Computed values

- zinc monoxide (#186), wurtzite structure, in hydrostatic tension: r²SCAN hydrostatic tensile stress (at 0.8% mean linear strain) 3.38 GPa, hydrostatic tensile stress (at 2% mean linear strain) 7.77 GPa, hydrostatic tensile stress (at 4% mean linear strain) 13.5 GPa, hydrostatic tensile stress (at 6% mean linear strain) 17.8 GPa, hydrostatic tensile stress (at 8% mean linear strain) 20.8 GPa, hydrostatic tensile stress (at 10% mean linear strain) 22.8 GPa